DFT results

According to r2SCAN+rVV10, CeLaN2I [P21/m] has a conduction-band effective mass of 12.00 mₑ.
According to r²SCAN, NiCo2FeN [P4/mmm] has a Js of 1.51 T and a spin polarisation P(EF) of -67 %.
According to r2SCAN+rVV10, Y3Ag3TiSe8 [R-3m] has a zz component of the Ag electric-field-gradient tensor in its principal axis system of -1.71 ×10²¹ V/m², a silver electric field gradient (EFG) asymmetry parameter of 0.64, a zz component of the Y electric-field-gradient tensor in its principal axis system of 1.95 ×10²¹ V/m², an yttrium electric field gradient (EFG) asymmetry parameter of 0.47, a zz component of the Ti electric-field-gradient tensor in its principal axis system of -0.46 ×10²¹ V/m² and a titanium electric field gradient (EFG) asymmetry parameter of 0.00.
According to r²SCAN, CaNi2Ga2 [I4/mmm] has a nearest-neighbour bond length d(Ni–Ga) of 2.36 angstrom and a nearest-neighbour bond length d(Ca–Ga) of 3.13 angstrom.
At the r2SCAN+U+rVV10 level, CrPbNaCl6 [P-31c] shows a per-atom electron population of the occupied Pb(6s) states of 2.0, a VBM-referenced center of mass of the occupied Pb 6s partial DOS of -5.93 eV, a per-atom electron population of the occupied Pb(6p) states of 1.2, a per-atom electron population of the occupied Cr(3d) states of 4.4, a VBM-referenced center of mass of the occupied Cr 3d partial DOS of -2.48 eV and a per-atom electron population of the occupied Cl(3p) states of 5.5.
According to HSE06, PtNi3Ag3O8 [C2/m] has a calculated band gap of 0.00 eV.
According to r²SCAN, Zn4YSr [P6/mmm] has an atomic volume of 22.4 Å³/atom.
At the r²SCAN level, Mo2CoRh [Pmmm] shows a Drude plasma frequency of 5.42 eV, an rms band velocity at the Fermi level of 5.50 ×10⁵ m/s, an interconnect figure of merit ρλ of 9.97 ×10⁻¹⁶ Ω m², a smallest intraband plasma frequency of 4.24 eV, a maximum plasma frequency of 6.60 eV and a product of resistivity and electron mean free path along the most favourable axis of 6.73 ×10⁻¹⁶ Ω m².